First-principles data

compound, case, method, remark, stable charge with the Fermi level at the VBM of monolayer WS2 [e], stable charge with the Fermi level at the CBM of monolayer WS2 [e]
S_O near the a-HfO2/monolayer WS2 interface, "0.7 Å into the amorphous HfO2 from interface 1, at a site bonded to 2 Hf", r2SCAN+rVV10, one site in one model; shallow levels aren't counted, 2, 0.00